Q: What does r2SCAN+rVV10 give for anatase TiO2 with 1 Zr for Ti in 8 formula units (stress-free, space group P-42m, the ideal anatase cell's axes a ≤ b) (remark: this method missed its lab check)?
A: The soft phonon frequency for polarization along a is 99 cm^-1, the b-axis soft-mode frequency is 99 cm^-1, the soft phonon frequency for polarization along c is 306 cm^-1, the ratio of the soft-mode dielectric strength to the ionic permittivity along a is 0.32, the b-axis soft-mode contribution normalized to the b-axis ionic dielectric constant is 0.32 and the fractional soft-mode contribution to ε_ion along c is 0.44.

Q: What does transition-state theory on rev-vdW-DF2//r2SCAN+rVV10 give for the reaction SiH3(NiPr2) → SiH2(NiPr2)* + H* (SiH3(NiPr2) = (diisopropylamino)silane) at a full inhibitor layer of aniline (bound by aniline → C6H6N* + ½ H2; 5.4 per nm²), less one molecule per cell, on bare Cu(111) (1.48 nm² cell, gas at 10 Pa) (remark: not checked against measurements; assumes that the H is carried off; from a constrained structure, not a true saddle; with estimated vibrations)?
A: The base-10 logarithm of the per-site net rate in s⁻¹ at 150 °C, assuming no competing reactions is -25.2, the base-10 logarithm of the per-site net rate in s⁻¹ at 250 °C, assuming no competing reactions is -20.6 and the base-10 logarithm of the per-site net rate in s⁻¹ at 350 °C, assuming no competing reactions is -17.5.

Task: estimate the HSE06 hybrid DFT result for the Fe-vacancy pair (Fe_Ga–V_N) in alpha-gallium mononitride (charge 0, spin 2, about Cs symmetry, nucleus: Ga with 4 N at 1.95 Å, 3.22 Å from the atom with the most spin).
Answer: ⁶⁹Ga nuclear quadrupole coupling eQV_zz/h -3.36 MHz, EFG asymmetry parameter η 0.02, atomic spin population (Voronoi partitioning) 0.007 electrons, s-orbital spin population in the atom's PAW sphere 0.002 electrons, Np↑ − Np↓ in the atom's PAW sphere 0.004 electrons and d-projected spin magnetization within the atom's PAW sphere 0.002 electrons

Task: estimate the PBE0-D3(BJ)//ωB97X-D3(BJ) result for the gas-phase dissociative ionization e⁻ + C6H5F → Ph⁺ + F + 2 e⁻ (parent molecule: fluorobenzene).
Answer: reaction threshold energy from thermochemistry at 0 K 13.62 eV

Q: What does r2SCAN+rVV10//rev-vdW-DF2 give for cyclo[C(CH)CCCCHCH] adsorbed on Ru(10-15) (remark: the same calculation in rev-vdW-DF2 missed its lab check)?
A: The formation energy referenced to gas-phase CH₄ and H₂ is 8.09 eV.

Task: estimate the RPBE//r2SCAN+rVV10 result for the reaction 1/2 Cl2(g) → Cl(surface) on 1L-MoS₂ after adsorption of 2.9 Cl/nm² (1.40 nm² cell) (remark: not checked against measurements; a rebuilt layer, which a real surface needn't reach; this coverage is unstable against its neighbours, or a lower structure was missed).
Answer: avg. reaction energy, zero to current coverage 0.76 eV

Task: estimate the CCSD(T)//ωB97X-D3(BJ) result for gaseous AlI2 (name: aluminium diiodide) (remark: not checked against measurements).
Answer: ionisation energy (vertical) 7.89 eV, electron affinity (vertical) 2.00 eV, AEA 2.66 eV and E(neutral) − E(anion) at the anion's equilibrium geometry 3.03 eV

Q: What does HSE06 ΔSCF on r2SCAN geometries give for an O atom (neighbours Zn at 1.93 Å (which has 2 O), Zn at 2.05 Å (4 O), In at 2.14 Å (5 O), In at 2.15 Å (5 O); 3.14 Å from the defect) at an O vacancy (charge 0; the missing O was bonded to 1 In and 3 Zn; nearest metals Zn at 1.5 Å, Zn at 1.7 Å, Zn at 1.8 Å, In at 2.3 Å and Zn at 3.3 Å) in amorphous InGaZnO_x (In/Ga/Zn molar ratio 1/1/4) (remark: not checked against measurements; a learned potential made the glass)?
A: The O 1s XPS binding energy shift vs. the mean over O atoms in the defect-free film is 0.08 eV.

Q: What does rev-vdW-DF2//r2SCAN+rVV10 give for the reaction Mo(C6H6)2 → C12H11Mo* + H* (by C-H scission) at a full inhibitor layer of aniline (bound by aniline → C6H6N* + ½ H2; 2.0 per nm²), less one molecule per cell, on W (110), bare (1.48 nm² cell) (remark: not checked against measurements; a structure isn't fully relaxed; an unconfirmed saddle)?
A: The energy of the transition state with respect to the separated reactants is -3.40 eV and the ETS(inhibited) − ETS(uninhibited), each at its best site is -0.21 eV.

Task: estimate the r2SCAN with HSE06 band edges result for a C interstitial defect in ordered Hf₀.₅Zr₀.₅O₂ (P2₁) (an ordered alloy) (remark: a lower state may be missing; an unsure finite-size correction).
Answer: ZPL position for electron capture by a center of charge +4 2.92 eV, reorganisation energy λ for electron capture by a centre of charge +4 1.57 eV, mean energy of the phonons coupled to electron capture by a center of charge +4 61 meV, lower limit on the Huang–Rhys factor for electron capture by a center of charge +4 25.7, classical activation energy for non-radiative electron capture by a centre of charge +4 0.29 eV and spectral width of the emission at T = 300 K (e⁻ capture, initial q = +4) 0.80 eV

Task: estimate the r2SCAN+rVV10 result for a C atom (in C5H16NSi, which has no bond to the surface; bonded to 3 H and Si; C-Si 1.86 Å) of reacted SiMe3(NMe2) (turned into C5H16NSi (with H from the slab, with no bond to the surface)) on TiO₂(001) (anatase, hydroxylated, terminal OH at 4.7 nm⁻²) (coverage 0.78 per nm²) (remark: the real surface's full reconstruction is left out; other products may be lower).
Answer: bonded C–H distance 1.09 angstrom and height above the topmost non-hydrogen atom of the adsorbate-free surface 4.7 angstrom

Q: What does HSE06 hybrid DFT give for a Ta-on-Ga substitution in zinc-blende gallium monophosphide (neutral, 2 unpaired electrons) (remark: from a small supercell, whose images affect the defect strongly)?
A: The distance between Ta and its 4 nearest P neighbours is 2.42 angstrom and the spring constant along the Ta–P axis for each of the 4 nearest P atoms is 10.3 eV/Å².

Q: What does HSE06 on r2SCAN geometries give for an In atom (neighbours O at 2.09, 2.12 and 2.13 Å; nearest metal Zn at 2.94 Å; 2.29 Å from the defect) with the most spin in its sphere at an O vacancy holding one H (charge 0; as H on metal; the missing O was bonded to 2 In and 2 Zn; nearest metals Zn at 1.9 Å, Zn at 2.1 Å, In at 2.1 Å, In at 2.3 Å and In at 3.7 Å) in amorphous In-Ga-Zn oxide (In:Ga:Zn = 5:1:6) (remark: not checked against measurements; a learned potential made the glass; this method's Ga and In couplings were 30 to 70% too small in two measured radicals; the isotropic part lacks core polarization; this form is never the stable one in HSE06)?
A: The ¹¹⁵In hyperfine tensor average (Axx + Ayy + Azz)/3 is 1974 MHz, the smallest-magnitude principal value of the ¹¹⁵In hyperfine tensor is 1904 MHz, the A_mid(¹¹⁵In) (hyperfine principal value of intermediate magnitude) is 1911 MHz and the largest-magnitude principal value of the ¹¹⁵In hyperfine tensor is 2106 MHz.

Task: estimate the r2SCAN meta-GGA result for the Σ11 (77-1)/(-5-57)[1-10] asymmetric tilt grain boundary in diamond-cubic Ge (remark: not checked against measurements; a lower structure may exist; may depend on the cell's size).
Answer: separation energy per unit area with respect to the crystal's relaxed free surfaces 1.84 J m⁻²

Q: What does r2SCAN+rVV10 give for an isolated SnO₂(001) slab of 4 cation planes built from the α-PbO₂-like Pbcn phase (indexed on a 4.7 × 5.7 × 5.2 Å cell, bare) (remark: not checked against measurements)?
A: The bulk energy difference ΔE (parent crystal minus P42/mnm rutile) is 41.3 meV per cation.

Q: What does PBE0-D3(BJ)/SMD//B3LYP-D4 with no outer waters and a literature proton hydration energy give for the loss of H⁺ and H₂O from the neutral complex [TeO(OH)₂(H₂O)] to form [TeO₂(OH)]⁻ in water (remark: the same calculation in ωB97M-V/SMD missed its lab check; the method's mean absolute error on like measurements is 4.1 log units)?
A: The pKa value at 25 °C is 9.0.

Task: estimate the HSE06 + transition-state theory with r2SCAN prefactors result for oxygen vacancy in amorphous In–Ga–Zn–O (In:Ga:Zn = 2:1:2) (161-atom sample no. 6) (remark: a learned potential made the glass; not checked against measurements; the highest saddle's energy is only estimated; corrected for the glass's own relaxation).
Answer: activation energy of the defect diffusion coefficient, charge +2, 100–400 °C 1.62 eV and log10 of the pre-exponential factor of the diffusion coefficient in cm²/s, q = +2, from 100 to 400 °C -2.1

Q: What does transition-state theory on r2SCAN+rVV10 (no better than guessing on published processes) give for the initial uptake of tricarbonyl(2,3-dimethylbutadiene)ruthenium after the inhibitor 3-hexyne (100 Pa; a full layer wherever it stays) on bare Ru(0001) versus methylated amorphous SiO2 (a model of SiOCH), with 2.8 Si-CH3 and 1.4 OH per nm² (precursor at 10 Pa) (remark: this method missed its lab check on sticking probabilities; first steps on ideal surfaces, not a film's selectivity; one patch of a glass that a learned potential made; the slab may have a lower form; this approach missed its lab check on selectivity; uptake on Ru(0001) is rough; uptake on SiOCH may be too low)?
A: The log10 uptake rate on Ru(0001) minus log10 uptake rate on SiOCH at 150 °C is -11.0.

Q: What does r2SCAN meta-GGA give for an Ar interstitial defect in zinc-blende Si₀.₅Ge₀.₅ (an ordered alloy, in the lowest form on its migration path) (remark: not checked against measurements)?
A: The Ω_rel at q = 0 is 27.2 Å3.

Q: What does rev-vdW-DF2 give for the reaction SiH3Cl(g) → 3/4 Si(s) + 1/4 SiCl4(g) + 3/2 H2(g) (remark: not checked against measurements)?
A: The electronic reaction energy ΔEr is -0.21 eV, the free energy of reaction, ΔGr, at 200 °C and a partial pressure of 1 bar for each gas is -0.53 eV, the free energy of reaction, ΔGr, at 300 °C and a partial pressure of 1 bar for each gas is -0.59 eV and the free energy of reaction, ΔGr, at 400 °C and a partial pressure of 1 bar for each gas is -0.65 eV.

Q: What does HSE06 ΔSCF on r2SCAN geometries give for the nearest metal to an H on metal at an O vacancy holding one H (charge -1; with two electrons trapped on metals) in amorphous InGaZnO_x (In/Ga/Zn molar ratio 1/1/2) (remark: not checked against measurements; a learned potential made the glass; most sites may ionize in a larger cell; most sites include a lasting rearrangement of the glass; most sites are probably less stable than at charge +1)?
A: The 1σ of the Zn 2p CLS (N = 7 sites with Zn as that atom) is 0.33 eV.

Task: estimate the r2SCAN ΔSCF on r2SCAN+rVV10 geometries result for a Ga atom (bonded to 3 C, and to 3 Mo of the surface) of intact adsorbed GaMe3 on bare (110)-oriented molybdenum surface (coverage 0.89 per nm²) (remark: not checked against measurements; at best metastable, as a reacted form is lower).
Answer: core-level Ga 2p3/2 binding-energy shift (relative to Ga bonded to 3 C in gaseous GaMe3, after adding the adsorbate-free surface's work function) -2.36 eV, initial-state part of the Ga 2p3/2 shift (relative to Ga bonded to 3 C in gaseous GaMe3, after adding the adsorbate-free surface's work function) 0.77 eV and final-state (screening) part of the Ga 2p3/2 shift (relative to Ga bonded to 3 C in gaseous GaMe3, after adding the adsorbate-free surface's work function) -3.13 eV

Q: What does harmonic transition-state theory on RPBE//rev-vdW-DF2 give for the CH₃C(CH₃)CH₃* → CH₃C(CH₂)CH₃* + H* step on ruthenium/silicon-terminated CsCl-type RuSi(110)?
A: The log10 kf(200 °C) in s⁻¹ is 10.8, the log10 kf(300 °C) in s⁻¹ is 11.3, the log10 kf(400 °C) in s⁻¹ is 11.8 and the log10(k_rev/s⁻¹) at 300 °C, per site at unit coverages is 11.8.

Task: estimate the transition-state theory on rev-vdW-DF2//r2SCAN+rVV10 (no better than guessing on published processes) result for the initial uptake of Mo(CO)6 with no inhibitor on clean C54 TiSi₂(001) versus amorphous SiO₂ with 4.1 OH groups per nm² (precursor at 10 Pa) (remark: this method missed its lab check on sticking probabilities; first steps on ideal surfaces, not a film's selectivity; one patch of a glass that a learned potential made; the slab has a lower form; this approach missed its lab check on selectivity; uptake on TiSi2(001) may be too high).
Answer: orders of magnitude in uptake-rate ratio, TiSi₂(001) over SiO₂, at 150 °C 11.6, orders of magnitude in uptake-rate ratio, TiSi₂(001) over SiO₂, at 250 °C 10.3 and orders of magnitude in uptake-rate ratio, TiSi₂(001) over SiO₂, at 350 °C 9.3